DFT results

At the HSE06-D3(BJ)//r2SCAN+rVV10 level, tetrakis(dimethylamido)hafnium adsorbed on a full inhibitor layer of 1-hexyne (bound by BuCCH + OH* → C6H9* + H2O; 5.0 per nm²), less one molecule per cell, on amorphous HfO2 with 6.7 OH per nm² (1.19 nm² cell) (remark: not checked against measurements; one patch of a glass that a learned potential made) shows an adsorption energy for molecular (undissociated) adsorption, negative if favourable of -0.83 eV. At the transition-state theory on optB88-vdW//r2SCAN+rVV10 level, the reaction Ru(tmm)(CO)3 → Ru(tmm)(CO)2* + CO (Ru(tmm)(CO)3 = tricarbonyl(trimethylenemethane)ruthenium) at a full inhibitor layer of (dimethylamino)trimethylsilane (bound by SiMe3(NMe2) + H* → SiC3H9* + C2H7N; 3.4 per nm²) on Si(100)-(2×1), with one OH and one H on each dimer, and every OH on the same side of the row (1.18 nm² cell, gas at 10 Pa) (remark: not checked against measurements; a surface atom is drawn up, over an unknown barrier; from a constrained structure, not a true saddle; its electronic state is in doubt; other bonds change too; the final products' energy is unknown; with estimated vibrations) shows a log10(r_net / s⁻¹) per site at 150 °C, competing reactions neglected of -57.1, a log10(r_net / s⁻¹) per site at 250 °C, competing reactions neglected of -46.3 and a log10(r_net / s⁻¹) per site at 350 °C, competing reactions neglected of -38.9. At the transition-state theory on optB88-vdW//r2SCAN+rVV10 level, RuO4 adsorbed on a full inhibitor layer of butyltrihydroxysilane (bound by Si(nBu)(OH)3 → SiC4H11O3* + ½ H2; 5.1 per nm²), less one molecule per cell, on clean ruthenium (0001) surface (1.57 nm² supercell, gas pressure 10 Pa) (remark: not checked against measurements; the adsorbed precursor is ionized, so this holds only at about one per cell; the reference layer relaxed to a lower form; with estimated vibrations) shows a base-10 logarithm of the equilibrium fractional coverage of the intact adsorbate at 250 °C, without reactions of -0.7. According to optB88-vdW//r2SCAN+rVV10, bis(diethylamino)silane adsorbed on a full inhibitor layer of butanethiol (bound by BuSH → C4H9S* + ½ H2; 6.1 per nm²), less one molecule per cell, on bare Cu(111) (1.48 nm² cell) (remark: not checked against measurements) has an adsorption energy for molecular (undissociated) adsorption, negative if favourable of -0.95 eV. According to optB88-vdW//r2SCAN+rVV10, the reaction Ru(tmm)(CO)3 → Ru(tmm)(CO)2* + CO (Ru(tmm)(CO)3 = tricarbonyl(trimethylenemethane)ruthenium) at a full inhibitor layer of aniline (bound by aniline + OH* → C6H6N* + H2O; 3.6 per nm²) on Co native oxide surface model: wurtzite CoO(0001), 5.7 OH/nm², all bridging (surface cell area 1.40 nm²) (remark: not checked against measurements; this method nearly closes the oxide's gap) has an energy change of reaction from isolated reactants to adsorbed products of 1.45 eV and a ΔE, separated reactants → separated products of 1.48 eV. According to transition-state theory on optB88-vdW//r2SCAN+rVV10, MoO2Cl2 adsorbed on a full inhibitor layer of pyridine (bound by pyridine → C5H4N* + ½ H2; 5.2 per nm²), less one molecule per cell, on bare cubic TaN(100), distorted (surface cell area 1.54 nm²) (remark: not checked against measurements; its electronic state is in doubt; the ideal slab's distortion is peculiar to this cell; with estimated vibrations) has an Arrhenius activation energy for molecular desorption (400 °C) of 3.24 eV, a log10 of the molecular desorption rate constant in s⁻¹ at 250 °C of -11.4, a log10 of the molecular desorption rate constant in s⁻¹ at 400 °C of -4.4 and a log10 of the molecular desorption rate constant in s⁻¹ at 550 °C of 0.0. At the r2SCAN+rVV10 level, the reaction Hf(NMe2)4 → C8H23HfN4* + H* (by C-H scission; Hf(NMe2)4 = tetrakis(dimethylamido)hafnium) at a full inhibitor layer of tris(dimethylamino)(methyl)silane (bound by SiMe(NMe2)3 → SiC5H15N2* + C2H6N*; 1.3 per nm²) on clean tungsten (110) surface (surface cell area 1.48 nm²) (remark: an unconfirmed saddle; the inhibitors move aside, over an unknown barrier) shows a d(C–H) of the reacting pair at the TS of 1.81 Å, a d(H–W) of the reacting pair at the TS of 1.95 Å and a d(C–W) of the reacting pair at the TS of 3.25 Å. According to transition-state theory on ωB97M-V//r2SCAN+rVV10, the reaction F* + HfCl4 → Cl* + HfFCl3 at a full inhibitor layer of (dimethylamino)trimethylsilane (bound by SiMe3(NMe2) → SiMe3(NMe2)*; 0.9 per nm²) on non-crystalline Al2O3 with an areal fluorine density of 7.2 atoms nm⁻² (1.11 nm² supercell, gas pressure 10 Pa) (remark: not checked against measurements; from a constrained structure, not a true saddle; one patch of a glass that a learned potential made; the slab has a lower form; with estimated vibrations) has a log10(r_net / s⁻¹) per site at 150 °C, competing reactions neglected of 1.2, a log10(r_net / s⁻¹) per site at 250 °C, competing reactions neglected of 3.9 and a log10(r_net / s⁻¹) per site at 350 °C, competing reactions neglected of 4.0. According to r2SCAN+rVV10, the reaction Si-H* + MoOCl4 → Si-(MoOCl4·H)* on H/Si0.5Ge0.5(100)-(2×1) (two H per dimer, one on each atom) (surface cell area 1.22 nm²) (remark: one random arrangement of the alloy) has a d_TS(H–Mo) of the bond formed in the reaction of 1.83 Å, a d_TS(O–Si) of the bond formed in the reaction of 1.72 Å, a d_TS(Si–H) of the bond cleaved in the reaction of 1.69 Å and a lower bound for the imaginary normal-mode frequency of the first-order saddle point of 43 1/cm. According to transition-state theory on optB88-vdW//r2SCAN+rVV10 (no better than guessing on published processes), the initial uptake of bis(acetylacetonato)dioxomolybdenum with no inhibitor on amorphous WO3 with 4.1 OH per nm² (a model of tungsten's native oxide) versus amorphous Si3N4 with 4.3 NH2 and 4.3 NH per nm² (p_precursor = 10 Pa) (remark: r2SCAN+rVV10 missed its lab check on sticking probabilities; first steps on ideal surfaces, not a film's selectivity; one patch of a glass that a learned potential made; the slab has a lower form; this approach missed its lab check on selectivity; uptake on Si3N4 may be too low; uptake on oxidised W is rough) has a log10 of the uptake rate on oxidised W over that on Si3N4 at 150 °C of 0.0 and a log10 of the uptake rate on oxidised W over that on Si3N4 at 250 °C of -0.7. According to optB88-vdW//r2SCAN+rVV10, H2O adsorbed on a full inhibitor layer of 3-hexyne (bound by hexyne → C6H9* + ½ H2; 3.4 per nm²) on clean cobalt (0001) surface (surface cell area 1.47 nm²) (remark: r2SCAN+rVV10 missed its lab check on layers' densities and losses) has an adsorption energy for molecular (undissociated) adsorption, negative if favourable of -0.24 eV. According to transition-state theory on rev-vdW-DF2//r2SCAN+rVV10, (ethylcyclopentadienyl)(pyrrolyl)ruthenium adsorbed on a full inhibitor layer of (dimethylamino)trimethylsilane (bound by SiMe3(NMe2) + H* → SiC3H9* + C2H7N; 2.8 per nm²) on amorphous SiO2 with 4.1 OH per nm² (1.45 nm² cell) (remark: not checked against measurements; one patch of a glass that a learned potential made; the slab has a lower form; with estimated vibrations) has a log10 of the molecular desorption rate constant in s⁻¹ at 150 °C of 12.9. At the r2SCAN+rVV10 level, the reaction [C6H5S]* + Mo(CO)6 → [C6H5S]Mo(CO)5* + CO at a full inhibitor layer of benzenethiol (bound by PhSH → C6H5S* + ½ H2; 2.8 per nm²), less one molecule per cell, on TiN(100) (clean surface) (surface cell area 1.78 nm²) shows a QTAIM charge of the reacting S atom at the transition state of -0.38 e, a QTAIM charge of the reacting Mo atom at the transition state of 1.46 e and a QTAIM charge of the reacting C atom at the transition state of 1.03 e. At the transition-state theory on optB88-vdW//r2SCAN+rVV10 (no better than guessing on published processes) level, the initial uptake of tricarbonyl(2,3-dimethylbutadiene)ruthenium with no inhibitor on bare Ru(0001) versus amorphous Si2N2O with 1.7 NH2, 3.4 OH and 3.4 NH per nm² (p_precursor = 10 Pa) (remark: r2SCAN+rVV10 missed its lab check on sticking probabilities; first steps on ideal surfaces, not a film's selectivity; one patch of a glass that a learned potential made; the slab has a lower form; this approach missed its lab check on selectivity; uptake on Ru(0001) may be too high) shows a log10 of the ratio of the uptake rate on Ru(0001) to that on Si2N2O at 150 °C of 14.3, a log10 of the ratio of the uptake rate on Ru(0001) to that on Si2N2O at 250 °C of 12.6 and a log10 of the ratio of the uptake rate on Ru(0001) to that on Si2N2O at 350 °C of 11.4. According to transition-state theory on r2SCAN+rVV10, tricarbonyl(trimethylenemethane)ruthenium adsorbed on a full inhibitor layer of (dimethylamino)trimethylsilane (bound by SiMe3(NMe2) + H* → SiC3H9* + C2H7N; 2.8 per nm²) on hydroxylated (0001) face of hexagonal wurtzite ZnO with OH in bridging positions at 5.6 groups per nm² (1.44 nm² supercell, gas pressure 10 Pa) (remark: not checked against measurements; the polar slab has an unscreened field; with estimated vibrations) has a base-10 logarithm of the equilibrium fractional coverage of the intact adsorbate at 250 °C, without reactions of -10.8. According to transition-state theory on HSE06-D3(BJ)//r2SCAN+rVV10, bis(ethylcyclopentadienyl)ruthenium adsorbed on a full inhibitor layer of aniline (bound by aniline + OH* → C6H6N* + H2O; 2.7 per nm²), less one molecule per cell, on amorphous MoO3 with 4.1 OH/nm² (model of the native oxide on Mo) (1.46 nm² supercell, gas pressure 10 Pa) (remark: not checked against measurements; one patch of a glass that a learned potential made; with estimated vibrations) has a base-10 logarithm of the equilibrium fractional coverage of the intact adsorbate at 250 °C, without reactions of -4.7. At the RPBE//r2SCAN+rVV10 level, the reaction Ru(tmm)(CO)3 → C7H5O3Ru* + H* (by C-H scission; Ru(tmm)(CO)3 = tricarbonyl(trimethylenemethane)ruthenium) on bare NiAl(110) (0.92 nm² cell) (remark: r2SCAN+rVV10 missed its lab check on barriers; a higher saddle may lie on the way; the adsorbed molecule has a nearly broken bond) shows an energy barrier with respect to the adsorbed state of 0.86 eV. At the optB88-vdW//r2SCAN+rVV10 level, the reaction MoH2(C5H5)* + H2 → MoH3(C5H5)* + H* (with that H on an atom that held the fragment) on amorphous WO3 with 4.1 OH per nm² (a model of tungsten's native oxide), carrying the product of O-H* + MoCp2H2 → O-MoH2(C5H5)* + CpH (1.46 nm² cell) (remark: not checked against measurements; its electronic state is in doubt; one patch of a glass that a learned potential made) shows a reaction energy with the products still adsorbed and the surface annealed, referenced to the separated reactants of -0.19 eV. At the transition-state theory on r2SCAN+rVV10 level, the reaction MoO(OH)(acac)2* + H2 → (MoO(OH)(acac)2·H2)* (with its H-H bond parted) on AlN(0001), with NH2 on three in four of the top Al atoms and NH3 on the rest, carrying the product of N-H* + MoO2(acac)2 → N-MoO(OH)(acac)2* (1.00 nm² supercell, gas pressure 10 Pa) (remark: not checked against measurements; the path was followed in a higher electronic state; the polar slab has an unscreened field; the precursor's own reaction is doubtful; the reference surface relaxed to a lower form; with estimated vibrations) shows a log10 A (s⁻¹), reaction from the adsorbed state, 250 °C of 12.3 and a log10 of the rate constant from the adsorbed state in s⁻¹ at 250 °C of -3.4. According to transition-state theory on HSE06-D3(BJ)//r2SCAN+rVV10, the reaction O-H* + HfCl4 → O-HfCl3* + HCl at a full inhibitor layer of (dimethylamino)trimethylsilane (bound by SiMe3(NMe2) + H* → SiC3H9* + C2H7N; 3.0 per nm²) on hydroxylated m-ZrO2(-111) with 4.5 × 10¹⁴ bridging OH/cm² (1.33 nm² supercell, gas pressure 10 Pa) (remark: not checked against measurements; from a constrained structure, not a true saddle; the top may be a constrained point on the way into the layer; with estimated vibrations) has a log10 of the rate constant from the adsorbed state in s⁻¹ at 250 °C of -2.3. According to r2SCAN+rVV10, the reaction MoCl5 → MoCl4* + Cl* at a full inhibitor layer of bis(dimethylamino)dimethylsilane (bound by SiMe2(NMe2)2 → SiC4H12N* + C2H6N*; 1.3 per nm²) on pristine C54-TiSi2(001) (surface cell area 1.57 nm²) (remark: not checked against measurements; other bonds change too; the inhibitors move aside, over an unknown barrier; the slab has a lower form) has an energy change of reaction from isolated reactants to adsorbed products of -5.78 eV. At the transition-state theory on r2SCAN+rVV10 (no better than guessing on published processes) level, the initial uptake of RuO4 with no inhibitor on bare Ru(0001) versus β-Si3N4(0001) with 6.0 Cl and 6.0 NH per nm² (p_precursor = 10 Pa) (remark: this method missed its lab check on sticking probabilities; first steps on ideal surfaces, not a film's selectivity; this approach missed its lab check on selectivity; uptake on Ru(0001) may be too high; uptake on chlorinated Si3N4 may be too low) shows a common logarithm of the uptake-rate ratio Ru(0001)/chlorinated Si3N4 at 150 °C of 22.4 and a common logarithm of the uptake-rate ratio Ru(0001)/chlorinated Si3N4 at 250 °C of 18.9. According to RPBE//r2SCAN+rVV10, the reaction MoOCl4 → MoCl4* + O* on TiC(100) (clean surface) (surface cell area 1.21 nm²) (remark: not checked against measurements) has a reaction energy with the products still adsorbed and the surface annealed, referenced to the separated reactants of -1.83 eV. At the transition-state theory on r2SCAN+rVV10 level, Mo(CO)6 adsorbed on a full inhibitor layer of butyltrihydroxysilane (bound by Si(nBu)(OH)3 → SiC4H11O3* + ½ H2; 5.2 per nm²), less one molecule per cell, on clean molybdenum (110) surface (1.54 nm² supercell, gas pressure 10 Pa) (remark: not checked against measurements; the reference layer relaxed to a lower form; with estimated vibrations) shows a base-10 logarithm of the equilibrium fractional coverage of the intact adsorbate at 250 °C, without reactions of -8.9. At the transition-state theory on rev-vdW-DF2//r2SCAN+rVV10 level, the reaction O-[C6H11]* + Ru(EtCp)2 → O-Ru(EtCp)* + [C6H11]EtCp (Ru(EtCp)2 = bis(ethylcyclopentadienyl)ruthenium) at a full inhibitor layer of 3-hexyne (bound by hexyne + H* → C6H11*; 2.8 per nm²), less one molecule per cell, on Cu2O(100) with 5.6 bridging OH per nm² (a model of copper's native oxide) (1.43 nm² cell, gas at 10 Pa) (remark: not checked against measurements; from a constrained structure, not a true saddle; with estimated vibrations) shows a log10(r_net / s⁻¹) per site at 150 °C, competing reactions neglected of -36.5, a log10(r_net / s⁻¹) per site at 250 °C, competing reactions neglected of -29.7 and a log10(r_net / s⁻¹) per site at 350 °C, competing reactions neglected of -25.1. According to rev-vdW-DF2//r2SCAN+rVV10, the reaction O-H* + Hf(NMe2)4 → O-Hf(NMe2)3* + HNMe2 (Hf(NMe2)4 = tetrakis(dimethylamido)hafnium) on hydroxylated (0001) surface of hexagonal La2O3 with 10.0 OH groups per nm² (surface cell area 1.20 nm²) (remark: r2SCAN+rVV10 missed its lab check on barriers; a lower path may exist; includes a rearrangement of the surface; other bonds change too; the slab has a lower form; the surface has many forms, and lower ones may exist) has an energy barrier with respect to the adsorbed state of 0.15 eV.